formula  case  functional  remark  highest temperature of the ALD window (scanned from 50 to 400 °C) [°C]
thermal ALD of Pt on Pt(111) from Pt(CH2CHCH2)2, then O2, then H2  doses: 10 Pa for 2 s then 100 Pa for 10 s then 100 Pa for 10 s, with 5 s purges  a mean-field microkinetic model on r2SCAN+rVV10//rev-vdW-DF2 (worse than guessing on published processes)  this model missed its lab check; the precursor already loosens a ligand as it lands; the model has no sink for the precursor's carbon, so any that stays limits growth; no sign that the precursor is stable; near this end, growth that counts as self-limited may still rise with the dose  400
thermal ALD of Rh on Rh(211) from RhCp(CO)2, then O3, then H2  doses: 10 Pa for 2 s then 100 Pa for 10 s then 100 Pa for 10 s, with 5 s purges  a mean-field microkinetic model on rev-vdW-DF2 (worse than guessing on published processes)  this model missed its lab check; every site acts as a step edge in the model; the precursor already loosens a ligand as it lands; the model has no sink for the precursor's carbon, so any that stays limits growth; no sign that the precursor is stable; saturation is unsure, as dense layers rebuild the surface; the precursor may go on decomposing, so the real window may end far lower; the film may be impure  400
thermal ALD of Ir on Ir(211) using sequential pulses of Ir(C2H4)2(acac), O2 and H2  doses: 10 Pa for 2 s then 100 Pa for 10 s then 100 Pa for 10 s, with 5 s purges, acac: acetylacetonate  a mean-field microkinetic model on rev-vdW-DF2 (worse than guessing on published processes)  this model missed its lab check; every site acts as a step edge in the model; the model has no sink for the precursor's carbon, so any that stays limits growth; no sign that the precursor is stable; the precursor may go on decomposing, so the real window may end far lower; the film may be impure; near this end, the outcome rests on a by-product's vapour pressure, which is very unsure  350
Ni(Me-amd)2 + O2 thermal ALD process for Ni on Ni(111)  doses: 10 Pa for 2 s then 100 Pa for 10 s, with 5 s purges, Me-amd: N,N'-dimethylacetamidinate  a mean-field microkinetic model on rev-vdW-DF2 (worse than guessing on published processes)  this model missed its lab check; the growth of metal is probably false, as such processes give oxides; may miss an oxide, with no Hubbard U; the model has no sink for the precursor's carbon, so any that stays limits growth; no sign that the precursor is stable; saturation is unsure, as dense layers rebuild the surface; rests on which adsorbates are assumed to crowd each other; the precursor may go on decomposing, so the real window may end far lower; the film may be impure  400